First-principles data

PET-OMAD-S (machine-learned potential) gives Ge4 Ta1 Ti1 (F222) a V/N of 15.6 Å³/atom.
PET-OMat-S (machine-learned potential) predicts that Mo1 O9 W2 (Cmmm) (under biaxial strain of +1.5% in the (001) plane) has a V/N of 15.9 Å³/atom.